[CCSD(T)//PBE0-D3(BJ)] the gas-phase reaction MoOF2 → MoOF + F: reaction enthalpy at 298 K = 528.6 kJ/mol
[CCSD(T)//PBE0-D3(BJ)] gas-phase reaction POF3 → PF3 + O (remark: not checked against measurements): reaction enthalpy at 298 K = 541.5 kJ/mol
[PBE0-D3(BJ)] the gas-phase reaction Se(vinyl)2 → SeH(vinyl) + C2H2 (remark: not checked against measurements): reaction enthalpy at 298 K = 168.9 kJ/mol, reaction entropy at 298 K and 1 bar = 142 J/(mol K)
[ωB97M-V//ωB97X-D3(BJ)] insertion reaction AlF₃ + SiH₂ → Al(SiH₂F)F₂ in the gas phase: reaction enthalpy at 298 K = -168.8 kJ/mol, Gibbs energy of reaction at 100 °C and 1 bar = -119.6 kJ/mol, Gibbs energy of reaction at 200 °C and 1 bar = -105.8 kJ/mol, Gibbs energy of reaction at 300 °C and 1 bar = -91.9 kJ/mol, Gibbs energy of reaction at 400 °C and 1 bar = -78.2 kJ/mol
[r2SCAN-D4//PBE0-D3(BJ)] gas-phase reaction Ru(dmpd)2 → Ru(CH3C(CH2)CHC(CH2)CH2)(dmpd) + H, dmpd: 2,4-dimethylpentadienyl (remark: not checked against measurements): reaction enthalpy at 298 K = 364.6 kJ/mol
[CCSD(T)//ωB97X-D3(BJ)] homogeneous gas-phase reaction of MoO₂I₂ with SiH₃N(CH₃)₂ producing MoO₂(N(CH₃)₂)I with release of SiH₃I (remark: not checked against measurements): reaction enthalpy at 298 K = -17.3 kJ/mol
[r2SCAN-D4//PBE0-D3(BJ)] gas-phase reaction Mg(OtBu)2 + H2O → Mg(OH)(OtBu) + tBuOH (remark: not checked against measurements): reaction enthalpy at 298 K = 1.2 kJ/mol
[PW6B95-D3(BJ)//ωB97X-D3(BJ)] gas-phase protolysis Ru(EtCp)(dmpd) + HI → Ru(EtCp)I + Hdmpd, Hdmpd: 2,4-dimethyl-1,3-pentadiene, dmpd: 2,4-dimethylpentadienyl (remark: the same calculation in ωB97M-V missed its lab check on transition metals' reaction enthalpies): reaction enthalpy at 298 K = 78.7 kJ/mol